{"formula": "HfPtS2Se2", "sg": "P2/m", "xc": "rev-vdW-DF2", "computed E_g^dir [eV]": 0.627}
{"formula": "RbYTiO4", "sg": "I4mm", "xc": "r2SCAN meta-GGA", "computed E_g^dir [eV]": 3.029}
{"formula": "GaScO3", "sg": "R32", "case": "on the lattice of GaAlO3", "xc": "PBEsol0", "computed E_g^dir [eV]": 7.501}
{"formula": "Ga2AlAs2Sb", "sg": "Imm2", "case": "under uniaxial strain of +2.25% in the [100] direction", "xc": "r2SCAN meta-GGA", "computed E_g^dir [eV]": 0.744}
{"formula": "Tl3AsSe2S", "sg": "Cm", "xc": "DFT (PBE)", "computed E_g^dir [eV]": 0.369}
{"formula": "Mg4TiN4", "sg": "P-43m", "xc": "GW (G0W0 from PBE)", "computed E_g^dir [eV]": 3.651}
{"formula": "InGaAlN3", "sg": "P3m1", "xc": "GW (G0W0 from PBE)", "computed E_g^dir [eV]": 2.591}
{"formula": "PbCP2H5I3", "sg": "Amm2", "xc": "HSE06@PBE", "computed E_g^dir [eV]": 1.913}